Simulation summary

Mg3HgCl8 (space group R-3m); r2SCAN+rVV10; in-plane (ab) hole effective mass: 1.6 m_0; hole effective mass along the c axis: 2.7 m_0
NaY₂SbO₆ (space group R3); r2SCAN; in-plane (ab) hole effective mass: 8.8 m_0; hole effective mass along the c axis: 14 m_0
K2CdFeO4 (space group I-4); r2SCAN+U; in-plane (ab) hole effective mass: 4.3 m_0; hole effective mass along the c axis: 22 m_0
CsDyCdSe₃ (space group Cmcm); r2SCAN+rVV10; m_h* (∥ a): 0.34 m_0; hole effective mass along the c axis: 1.6 m_0; m_h* along b: 3.6 m_0
KNaAgSb (space group P21/m); r2SCAN+rVV10; m_h* along b: 0.95 m_0; hole effective mass at 6 degrees from the direction perpendicular to the ab plane: 1.0 m_0; hole effective mass at 6° from the a axis: 3.2 m_0
Gd₆SeO₁₂ (space group R3̄); r2SCAN; in-plane (ab) hole effective mass: 4.5 m_0; hole effective mass along the c axis: 9.1 m_0
Sr4Bi2S (space group I4/mmm); r2SCAN+rVV10; in-plane (ab) hole effective mass: 1.1 m_0; hole effective mass along the c axis: 0.18 m_0
CsLiRe₂O₈ (space group P3̄m1); r2SCAN; in-plane (ab) hole effective mass: 3.8 m_0
Rb₂B₁₀O₁₄(OH)₄·H₂O (space group P1̄); r2SCAN; m_h* at 19° from [110]: 8.6 m_0; m_h* at 15° from [11̄0]: 14 m_0; hole effective mass at 18 degrees from the direction perpendicular to the ab plane: 23 m_0
K₃Ni₂O₄ (space group P2₁/m); r2SCAN+U; m_h* along b: 2.6 m_0; effective mass of holes at 9° to the bc-plane normal: 6.0 m_0; hole eff. mass (9° from c): 31 m_0
RbCaLaBr6 (space group P-31c); r2SCAN+rVV10; in-plane (ab) hole effective mass: 13 m_0; hole effective mass along the c axis: 2.2 m_0
BaP2 (space group C2/m); r2SCAN+rVV10; hole eff. mass (14° from c): 0.19 m_0; effective mass of holes at 14° to the bc-plane normal: 1.5 m_0; m_h* along b: 2.4 m_0
SrHf(AsO₄)₂ (space group P3̄); r2SCAN; in-plane (ab) hole effective mass: 3.6 m_0; hole effective mass along the c axis: 6.6 m_0
Cs₂NpI₂Br₄ (space group I4/mmm); r2SCAN+rVV10; in-plane (ab) hole effective mass: 3.1 m_0; hole effective mass along the c axis: 2.9 m_0
Na4TcN3 (space group Cc); r2SCAN; hole effective mass along the c axis: 1.3 m_0; m_h* along b: 4.2 m_0; m_h* normal to the bc plane: 44 m_0
Sr2ZnBi2 (space group Cmc21); r2SCAN+rVV10; m_h* (∥ a): 0.31 m_0; m_h* along b: 0.55 m_0; hole effective mass along the c axis: 0.56 m_0
LiAsF6·3H2O (space group P63mc); r2SCAN+rVV10; hole effective mass along the c axis: 1.2 m_0
LiTi2Cl6 (space group C2/m); r2SCAN+U+rVV10; m_h* along b: 2.9 m_0; m_h* (∥ a): 9.8 m_0
PbMgBr₄ (space group P2/m); r2SCAN+rVV10; hole eff. mass (4° from c): 0.53 m_0; m_h* along b: 1.6 m_0; effective mass of holes at 4° to the bc-plane normal: 2.2 m_0
Ba3Mn2TiO9 (space group P63/mmc); r2SCAN+U; in-plane (ab) hole effective mass: 1.9 m_0; hole effective mass along the c axis: 2.6 m_0
PrPdI (space group P3̄m1); r2SCAN+rVV10; in-plane (ab) hole effective mass: 1.6 m_0; hole effective mass along the c axis: 0.79 m_0
CsBaAsSe₄ (space group P2₁/m); r2SCAN+rVV10; m_h* along b: 0.32 m_0; hole effective mass at 5° from the a axis: 3.2 m_0; hole effective mass at 5 degrees from the direction perpendicular to the ab plane: 25 m_0
Li₃Mn₂Cl₇ (space group Cmc2₁); r2SCAN+U; hole effective mass along the c axis: 3.7 m_0; m_h* (∥ a): 19 m_0; m_h* along b: 24 m_0
LaCrPoO6 (space group P-31c); r2SCAN; in-plane (ab) hole effective mass: 3.6 m_0; hole effective mass along the c axis: 15 m_0
Y2CI2 (space group P-3m1); r2SCAN+rVV10; in-plane (ab) hole effective mass: 0.59 m_0; hole effective mass along the c axis: 3.6 m_0
K₂NpSnS₄ (space group P2/m); r2SCAN+rVV10; hole effective mass at 7° from the a axis: 0.38 m_0; m_h* along b: 1.2 m_0; hole effective mass at 7 degrees from the direction perpendicular to the ab plane: 3.9 m_0
Li₇OsO₆ (space group P1); r2SCAN; hole eff. mass (3° from c): 6.6 m_0; m_h* (10° from b*): 11 m_0; effective mass of holes at 23° to the bc-plane normal: 19 m_0
Ca₃BN₃ (space group P6₃/m); r2SCAN; in-plane (ab) hole effective mass: 3.2 m_0; hole effective mass along the c axis: 2.7 m_0
Ba3SeO6 (space group R-3); r2SCAN; in-plane (ab) hole effective mass: 7.4 m_0; hole effective mass along the c axis: 5.3 m_0
AgPdBr₄ (space group C2/c); r2SCAN+rVV10; m_h* along b: 1.0 m_0; effective mass of holes at 14° to the bc-plane normal: 1.6 m_0; hole eff. mass (14° from c): 2.7 m_0
PtP₂O₇ (space group P2₁/c); r2SCAN; m_h* at 2° from [101]: 1.4 m_0; m_h* along b: 2.9 m_0; m_h* at 15° from [101̄]: 3.4 m_0
C₁₂H₁₄O₄S₃ (space group P1̄); r2SCAN+rVV10; m_h* (∥ a): 3.7 m_0; m_h* (7° from b*): 22 m_0